DFT results

According to DFT-PBEsol, rhombohedral magnesium metasilicate (MgSiO₃) (R32) has a hole conductivity effective mass (directional harmonic mean) of 2.683 m0, an isotropic shear modulus μ (Hill approximation) of 129.1 GPa, a VRH Young's modulus of 323.0 GPa, an elastic stiffness constant C11 of 378.3 GPa and an elastic stiffness constant C12 of 150.0 GPa. In experiments on MgSiO3 (orthorhombic perovskite, Pnma), the shear modulus is 184 GPa. In experiments on MgSiO3 (phase not stated), the Young's modulus is 90 GPa (ceramic).
According to DFT (r2SCAN), Sc2GeSnO7 (Cm) (remark: doubtful) has a hole conductivity effective mass (directional harmonic mean) of 2.303 m0.
According to DFT-PBE, rhombohedral CsKH₆SnO₆ (R3) (+2% isotropic strain within the (0001) plane) (remark: doubtful) has a hole conductivity effective mass (directional harmonic mean) of 3.366 m0.
At the DFT (LDA) level, orthorhombic CdZn₆O₇ (Imm2) shows a hole conductivity effective mass (directional harmonic mean) of 0.225 m0.
According to DFT (r2SCAN), ilmenite-type MnNiO₃ (+3% [11̄00] uniaxial strain) (remark: not the ground state; doubtful) has a hole conductivity effective mass (directional harmonic mean) of 1.812 m0.
According to rev-vdW-DF2, monoclinic Sn₄SSe₃ (Pm) has a hole conductivity effective mass (directional harmonic mean) of 0.467 m0.
At the DFT-PBE level, trigonal Ag₂LiCl₂Br (P3m1) (-1.5% isotropic strain within the (0001) plane) shows a hole conductivity effective mass (directional harmonic mean) of 0.848 m0, an E(ε) − E(0) of 1.088 meV atom⁻¹ and a mean in-plane stress σ∥ (positive = tensile) of -0.546 GPa.
At the rev-vdW-DF2 level, monoclinic Ge₂SSe (P2₁/m) (+1.5% shear, axes [100] and [010]) shows a hole conductivity effective mass (directional harmonic mean) of 0.474 m0, an E(ε) − E(0) of 0.655 meV atom⁻¹ and a shear stress of 0.645 GPa.
According to GFN1-xTB (tight binding), an atomically thin sheet of tungsten sulfide selenide (WSeS) (uniaxial strain of +1.5% parallel to the shortest primitive vector) has a hole conductivity effective mass (directional harmonic mean) of 0.759 m0, an E(ε) − E(0) of 2.272 meV atom⁻¹ and a uniaxial stress (tension positive) of 1.565 N/m.
At the DFT (LDA) level, orthorhombic Sr₂HfTiO₆ (Amm2) (+0.75% isotropic strain within the (001) plane) (remark: doubtful) shows a hole conductivity effective mass (directional harmonic mean) of 1.336 m0.
At the DFT-PBE level, 4H-carborundum (P6₃mc) (+1% isotropic strain within the (112̄0) plane) shows a hole conductivity effective mass (directional harmonic mean) of 0.668 m0, an E(ε) − E(0) of 3.376 meV atom⁻¹ and a mean in-plane stress σ∥ (positive = tensile) of 5.191 GPa. Experimentally, unstrained SiC (4H, P63mc) has a hole mass of 1 m_e (density-of-states).
At the DFT-PBE level, InGaAlP3 (Cm) (at 4 GPa) shows a hole conductivity effective mass (directional harmonic mean) of 0.273 m0.
According to PBE+D3(BJ), rhombohedral LiPNF (R3m) has a hole conductivity effective mass (directional harmonic mean) of 1.579 m0.
At the PBE+D3(BJ) level, hexagonal gallium monosulfide (GaS) (P6̄m2) shows a hole conductivity effective mass (directional harmonic mean) of 0.395 m0.
According to DFT-PBE, an atomically thin sheet of stannic oxide (SnO₂) (εyy = +2%, other strain components zero, y in-plane and ⊥ shortest lattice vector) (remark: doubtful) has a hole conductivity effective mass (directional harmonic mean) of 3.594 m0.
According to DFT (LDA), MgCd2Zn2Te5 (Imm2) (+2% biaxial strain in the (001) plane, other dimensions held) has a hole conductivity effective mass (directional harmonic mean) of 0.194 m0.
According to vdW-DF-cx, monoclinic Lu₂GaAlO₆ (Cm) (remark: doubtful) has a hole conductivity effective mass (directional harmonic mean) of 1.758 m0.
At the DFT-PBE level, Hf2Zr3O10 (R-3m) (+3% biaxial strain in the (11-20) plane, other dimensions held) shows a hole conductivity effective mass (directional harmonic mean) of 0.726 m0 and a mean in-plane stress σ∥ (positive = tensile) of 14.29 GPa.
According to DFT-PBE, rhombohedral barium titanium oxide (remark: doubtful) has a hole conductivity effective mass (directional harmonic mean) of 1.610 m0.
According to DFT (r2SCAN), orthorhombic Sn₂ZrTiO₆ (Pmm2) (remark: doubtful) has a hole conductivity effective mass (directional harmonic mean) of 0.515 m0.
At the DFT (LDA) level, trigonal Mo₂S₂SeTe (P3m1) shows a hole conductivity effective mass (directional harmonic mean) of 0.929 m0.
At the DFT-PBE level, cubic Cs₂CdPbBr₆ (Fm3̄m) (biaxially strained by +2% in the (001) plane, cell otherwise fixed) shows a hole conductivity effective mass (directional harmonic mean) of 0.528 m0.
At the DFT (r2SCAN) level, orthorhombic ZrSi₂O₆ (C222) (+1.2% isotropic strain within the (001) plane) (remark: doubtful) shows a hole conductivity effective mass (directional harmonic mean) of 1.938 m0.
According to rev-vdW-DF2, tetragonal ZnSn₃O₄ (P4mm) has a hole conductivity effective mass (directional harmonic mean) of 0.913 m0.
According to DFT (r2SCAN), Ga5InAs6 (P3m1) has a hole conductivity effective mass (directional harmonic mean) of 0.127 m0.
According to DFT (LDA), SiS2-type beryllium dichloride has a hole conductivity effective mass (directional harmonic mean) of 2.454 m0.
At the DFT-PBEsol level, an atomically thin sheet of Sn₂SeTe (+2% equibiaxial in-plane strain) (remark: doubtful: the k-points may have missed a band edge, or a crossing of bands) shows a hole conductivity effective mass (directional harmonic mean) of 0.077 m0.
At the r2SCAN+SOC level, orthorhombic yttrium metaborate (YB₃O₆) (Ibam) (-1.2% isotropic strain within the (100) plane) shows a hole conductivity effective mass (directional harmonic mean) of 2.354 m0, an E(ε) − E(0) of 3.849 meV atom⁻¹ and a mean in-plane stress σ∥ (positive = tensile) of -5.359 GPa.
According to DFT (r2SCAN), α-aluminum trifluoride (R3̄c) (remark: doubtful) has a hole conductivity effective mass (directional harmonic mean) of 3.269 m0.
According to DFT-PBEsol, rhombohedral Cs₃LuCl₃Br₃ (R3m) (pressure: 1 GPa) has a hole conductivity effective mass (directional harmonic mean) of 2.232 m0.
According to mBJ, Hf3Si3N8 (P-6) (on the lattice of Ge3Si3N8) has a hole conductivity effective mass (directional harmonic mean) of 0.880 m0.
According to DFT-PBE, cubic Be₄TeSe₃ (P4̄3m) has a hole conductivity effective mass (directional harmonic mean) of 0.334 m0.